DFT results

## wurtzite AlN [P6_3mc, No. 186], Cl at an interstitial site (Cl_i), charge +1
hybrid DFT (HSE06) results
distance between Cl and its nearest N neighbour: 1.67 Å
k_stretch(Cl–N) for the nearest N: 22.6 eV/Å²
distance between Cl and its nearest Al neighbour: 2.14 Å
k_stretch(Cl–Al) for the nearest Al: 11.4 eV/Å²
Cl–Al distance to the 2nd nearest Al atom: 2.20 Å
radial Cl–Al force constant kr (2nd closest neighbouring Al atom): 8.2 eV/Å²

## bare NiSi(010), in the setting Pnma, whose b is the shortest axis, C atom (in CH3; bonded to 3 H, and to Si of the surface) of reacted AlMe2Cl (split into CH3AlCl (on Ni and Si) and CH3 (on Si)), coverage 0.89 per nm²
r²SCAN ΔSCF on r²SCAN+rVV10 geometries results
remark: not checked against measurements; the thin slab distorts; the surface is metastable, as it has a lower form; other products may be lower
ΔEB(C 1s) relative to C bound to 3 H and Al in gaseous Me2AlCl, after adding the work function Φ of the adsorbate-free surface: -1.67 eV
initial-state part of the C 1s shift (relative to C bonded to 3 H and Al in gaseous AlMe2Cl, after adding the adsorbate-free surface's work function): 0.74 eV
final-state (screening) part of the C 1s shift (relative to C bonded to 3 H and Al in gaseous AlMe2Cl, after adding the adsorbate-free surface's work function): -2.41 eV

## diamond cubic Si, H at an interstitial site neighboring O at an interstitial site (H_i–O_i), charge +1, Cs symmetry, local vibrational mode: the highest of 4, an asymmetric Si-H-Si stretch
RPBE at r²SCAN's lattice results
remark: rough, as the stretch pulls hard on its neighbours
harmonic frequency calculated in the 64-atom host supercell with one k-point: 1833 1/cm

## 2-atom Rh cluster on the bare RuAl(110) surface, lowest form found, unreacted with the surface
RPBE results
remark: the same calculation in r2SCAN+rVV10 missed its lab check
binding energy per atom relative to isolated adatoms (positive = bound): 0.14 eV
binding energy of one atom to the rest of the adsorbed cluster, relative to an isolated adatom (positive if bound): 0.28 eV
energy per atom above the bulk-metal reference: 0.51 eV
average binding energy per atom of the supported cluster, free-atom reference (positive = bound): 4.47 eV

## CH2CHCHCO on Ru(0001)
rev-vdW-DF2 results
remark: this method missed its lab check on binding energies
adsorption free energy in the harmonic approximation at 200 °C and 10 Pa: -1.86 eV
adsorption free energy in the harmonic approximation at 300 °C and 10 Pa: -1.56 eV
adsorption free energy in the harmonic approximation at 400 °C and 10 Pa: -1.25 eV

## amorphous In-Ga-Zn oxide (In:Ga:Zn = 5:1:6), In atom (with a share of the trapped electrons; neighbours O at 2.10, 2.29 and 2.31 Å; nearest metal In at 3.26 Å; 1.68 Å from the defect) at an O vacancy holding one H (charge -1; as H on metal; the missing O was bonded to 1 In, 1 Ga and 1 Zn; nearest metals In at 1.7 Å, In at 2.0 Å, In at 2.3 Å, Zn at 2.3 Å and Zn at 3.7 Å)
r²SCAN ΔSCF results
remark: not checked against measurements; a learned potential made the glass; the structure isn't a minimum in HSE06; metals trap two of the electrons, and in HSE06 such forms are almost never as stable as charge +1; without the cell's charged background, about 0.2 eV higher per unit of positive charge
In 3d core-level shift (CLS) from the mean In binding energy in the pristine film: -0.31 eV

## single Ir atom adsorbed on monolayer 1T-SnS2, including any reaction with the surface
DFT (PBEsol) results
remark: the same calculation in r2SCAN+rVV10 missed its lab check; it reacts with the surface, and a lower structure may well be missing
E_bind vs. free atom (> 0 if bound): 6.77 eV

## bixbyite In2O3 [Ia-3, No. 206], Ru substituting for In (Ru_In), in its lowest form at each charge
DFT (r2SCAN) results
remark: the supercell may bias an open shell's anisotropy; not checked against measurements
minimum eigenvalue of the elastic dipole tensor P(q = +1), electron chemical potential at the VBM (positive for a defect that expands the host): -6.9 eV
intermediate principal value of the force dipole tensor (elastic dipole, positive for dilation of the crystal) in the +1 charge state, EF at the valence band top: -5.5 eV
largest principal elastic dipole component, q = +1, Fermi level referenced to and set at the VBM (positive sign for lattice dilation): -5.2 eV

## InP (F-43m) with C replacing 3.12% of the In atoms (6.1×10²⁰ cm⁻³), periodic array of neutral dopants, at the undoped r2SCAN+rVV10 lattice, site symmetry 3m, no spin-orbit coupling
TASK on r²SCAN geometries results
remark: not checked against measurements; another form is close in energy, and other methods may prefer it
calculated mean energy of the minority-spin C p level in the gap (above the valence band edge): 1.34 eV
calculated bottom of the minority-spin C p level in the gap (above the valence band edge): 1.25 eV
calculated top of the minority-spin C p level in the gap (above the valence band edge): 1.38 eV
filling of the minority-spin C p level in the gap: 0.0 %
share on C of the minority-spin C p level in the gap: 29 %

## gas-phase fragmentation of TaHCl2⁺ to H⁺ and neutral TaCl2
ωB97M-V//ωB97X-D3(BJ) results
remark: not checked against measurements; a ground state's spin is unsure
fragmentation energy at 0 K: 8.77 eV

## gaseous Te(NMe2)2, name: bis(dimethylamido)tellurium
ωB97X-D3(BJ) results
ZPVE: 4.488 eV

## tetragonal BaTiO3, Ru substituting for Ba (Ru_Ba)
hybrid DFT (HSE06) results
remark: the perfect host is probably unstable at 0 K; less sure for a partly filled d or f shell; the carriers may be the host's own; a charge may not be stable; the host's gap is unsure
ε(+5/+4) − Ev: 0.62 eV
Ec − ε(+5/+4): 2.74 eV

## SiI3N(C(CH3)(NCH3))(CH3)_ad → SiI2N(C(CH3)(NCH3))(CH3)_ad + I_ad on NiSi2(111) (Si termination)
harmonic transition-state theory on rev-vdW-DF2 results
remark: this method missed its lab check on barriers
log10 kb (s⁻¹ per site, unit coverages) at 300 °C: -1.7
log₁₀ of the surface reaction probability per collision from the gas phase at 300 °C: -2.4

## Pca2₁ HfO2 with Al on 12.5% and Ta on 12.5% of the cation sites, stress-free, one quasi-random Hf24Al4Ta4O64 cell, uniform polarization reversal with oxygen crossing the cation planes, through Pbcm
r²SCAN+rVV10 results
remark: this method missed its lab check; real films switch at far lower fields
homogeneous-switching coercive field from the path's steepest slope, forward: 16.0 MV/cm
backward-switching intrinsic Ec, from the steepest gradient of the energy–polarization path: 17.2 MV/cm

## gaseous neopentane, C atom (bonded to 3 H and C; one of 4 alike), isolated molecule
r²SCAN on r²SCAN+rVV10 geometries results
Bader atomic charge q(C) in the electronic ground state: 0.08 e
Q_Bader of C (final state, incl. core-hole charge): -1.06 e

## amorphous InGaZnO4 (a-InGaZnO4), O atom (bonded to 1 In, 1 Ga and 2 Zn; 3.15 Å from the defect) at an O vacancy holding two H (charge +2; as one H on metal and a hydroxyl; the missing O was bonded to 1 Ga and 3 Zn; nearest metals Zn at 1.8 Å, Zn at 1.9 Å, Zn at 2.7 Å, Ga at 3.1 Å and In at 3.4 Å)
HSE06 on r²SCAN geometries results
remark: such values missed their lab check; a learned potential made the glass; the sign means little, as η is near 1
oxygen-17 quadrupolar coupling C_Q: 2.10 MHz